crystal  symmetry  theory  electron band mass [m0]
RbCoZrSe₃  P2₁/m  r2SCAN+rVV10  0.66